DFT results

Formula & System & Functional & O restoring force (t = 5.9 fs) [eV/Å] & O restoring force (t = 13.4 fs) [eV/Å] & O restoring force (t = 24.58 fs) [eV/Å] & O restoring force (t = 37.37 fs) [eV/Å] & O restoring force (t = 58.37 fs) [eV/Å] \\
\hline
initially adsorbate-free W(110) slab with O added at an areal density of 10.6 nm⁻² & recoil ejection of O from the surface, kick along the outward normal to the O atom, which has 3 O-W bonds to the surface and is outermost, 0.85 nm² cell at 0 K, one trajectory after a recoil of 7.486 eV & r2SCAN molecular dynamics & 5.51 & 5.25 & 1.74 & 0.81 & 0.34 \\